compound; space group; method; result
monoclinic C7H6BNO3; P2_1/c, No. 14; r2SCAN+rVV10; "hole mass along an axis tilted 15° from [10−1] 19 mₑ; b-axis hole mass mh,b 22 mₑ"
triclinic GeBrCl; P-1, No. 2; r2SCAN+rVV10; "hole mass along an axis tilted 3° from [1−10] 0.59 mₑ; effective mass of holes at 14° to the c-axis 1.8 mₑ; hole mass along an axis tilted 27° from [11−1] 3.8 mₑ"
monoclinic Sr3ZrSi2O9; P2_1/c, No. 14; r²SCAN; "hole mass along an axis tilted 27° from [101] 3.4 mₑ; b-axis hole mass mh,b 9.1 mₑ; hole mass along an axis tilted 7° from [10−1] 13 mₑ"
rhombohedral Na2TlBiCl6; R3, No. 146; r2SCAN+rVV10; "in-plane (ab) hole effective mass 1.7 mₑ; c-axis hole effective mass 2.5 mₑ"
orthorhombic RbP5; Pmc2_1, No. 26; r2SCAN+rVV10; "effective hole mass parallel to a 2.1 mₑ; c-axis hole effective mass 2.4 mₑ; b-axis hole mass mh,b 15 mₑ"
orthorhombic Nb3O7F; Cmmm, No. 65; r²SCAN; "c-axis hole effective mass 1.5 mₑ; effective hole mass parallel to a 1.8 mₑ"
orthorhombic Ba4SeS3; Cmmm, No. 65; r2SCAN+rVV10; "effective hole mass parallel to a 0.85 mₑ; c-axis hole effective mass 0.91 mₑ; b-axis hole mass mh,b 1.0 mₑ"
triclinic In2SnS5; P1, No. 1; r2SCAN+rVV10; "hole mass along an axis tilted 8° from [11−1] 0.59 mₑ; hole mass along an axis tilted 20° from [011] 4.2 mₑ; hole mass along an axis tilted 21° from [1−10] 7.7 mₑ"